SbO(BF4) (P2_1, #4) was studied in r2SCAN+rVV10, where its average volume per atom equals 14.8 Å^3/atom.